A neutral native Al interstitial in Ca-Pt-Au-Al compound CaPtAuAl₂ (P4/nmm, no. 129) (30 atoms per supercell) was studied in DFT-HSE06, where its average DOS within approximately ±0.4 eV of the Fermi level equals 0.365 states/eV per atom. A neutral H interstitial in W3Mo5 (P4mm) (32-atom cell) was studied in r2SCAN+SOC, where its average DOS within approximately ±0.4 eV of the Fermi level equals 0.557 states/eV per atom. Within DFT-PBEsol, Mn incorporated on the Ti sublattice (6-fold site) in Ti₃AlN₂ (titanium aluminum nitride) (P6₃/mmc, no. 194) (1 of 24 replaced) is found to have an average DOS within approximately ±0.4 eV of the Fermi level of 0.469 states/eV per atom, a spin polarisation in the vicinity of the Fermi level of 3.12 %, a M_tot per cell of 2.348 μ_B and a highest spin magnetic moment among all atomic sites of 2.654 μ_B. Within DFT-PBEsol, the Ru-Ni-Al compound Ru₃NiAl₄ (Pmmm, no. 47) is found to have an average DOS within approximately ±0.4 eV of the Fermi level of 0.558 states/eV per atom.